Calculated properties

r2SCAN+rVV10//rev-vdW-DF2 run on surface reaction NH3_ads → NH2_ads + H_ads on Mo(110) with 1.1 × 10¹⁴ cm⁻² of preadsorbed C6H6, A = 1.75 nm² (remark: not checked against measurements) finished: reaction energy for separately adsorbed reactants and products = -0.96 eV
PBE0-D3(BJ) on r2SCAN+rVV10 geometries run on amorphous Al2SiO5, reaction Si-O + HF → Si-F + H-O of one molecule with one Si-O bond, at one 1.58 Å bond picked for a low transition state, with the attacked Si bonded to 4 O, and the leaving O to 1 Si and 1 Al at an angle of 142° to the bond (remark: the same calculation in r2SCAN+rVV10 missed its lab check on reaction energies; a learned potential made the glass; other bonds change too; the search is unsure in glasses with a metal; the attacked bond doesn't fully break) finished: E(product) − E(empty glass) − E(free molecule) = -0.39 eV
r2SCAN+rVV10 run on clean (111) facet of Cu, reaction [C5H7O2]* + HfCpCl3 → Cl* + [C5H7O2]Hf(C5H5)Cl2* (HfCpCl3 = trichloro(cyclopentadienyl)hafnium) at a full inhibitor layer of acetylacetone (enol) (bound by Hacac → C5H7O2* + ½ H2; 2.7 per nm²), supercell area of 1.48 nm² (remark: not checked against measurements; a product has no bond to the surface, and might desorb) finished: reaction energy with the products still adsorbed, referenced to the separated reactants = -2.02 eV
optB88-vdW//r2SCAN+rVV10 run on amorphous SiO2 with 4.1 OH per nm², reaction O-H* + Ru(acac)3 → O-Ru(acac)2* + Hacac (Ru(acac)3 = tris(acetylacetonato)ruthenium) at a full inhibitor layer of (dimethylamino)trimethylsilane (bound by SiMe3(NMe2) + H* → SiC3H9* + C2H7N; 2.8 per nm²), less one molecule per cell,, 1.45 nm² cell (remark: not checked against measurements; one patch of a glass that a learned potential made; the slab has a lower form) finished: reaction energy with the products still adsorbed, referenced to the separated reactants = -0.32 eV, reaction energy from the separated reactants to the separated products = 0.28 eV
r2SCAN+rVV10//rev-vdW-DF2 run on the reaction chain-C6* → CCCCC* + C* on Si-terminated PtSi(011) (axes b < a < c), chain-C6: a chain of bare carbon atoms (remark: not checked against measurements) finished: reaction energy for separately adsorbed reactants and products = 1.51 eV
RPBE//r2SCAN+rVV10 run on bare Ru(0001), reaction BuNH2 → C4H10N* + H* (by C-H scission; BuNH2 = butylamine), 1.01 nm² cell (remark: not checked against measurements) finished: reaction energy with the products still adsorbed, referenced to the separated reactants = 0.02 eV
r2SCAN+rVV10 run on bare W(110), reaction hexyne → C6H9* + H* (by C-H scission; hexyne = 3-hexyne), 1.13 nm² cell (remark: not checked against measurements) finished: ΔE, separated reactants → adsorbed products, annealed surface = -5.15 eV
ωB97M-V//r2SCAN+rVV10 run on SiC (4H polytype, (0001) surface, one H bound to each top Si), reaction Si-H* + MoO2Cl2 → Si-Cl* + MoHO2Cl, supercell area of 0.98 nm² (remark: not checked against measurements; on the hexagonally stacked one of this polytype's two terraces) finished: reaction energy with the products still adsorbed, referenced to the separated reactants = -0.16 eV, reaction energy from the separated reactants to the separated products = 0.15 eV, desorption energy of the gaseous by-product = 0.31 eV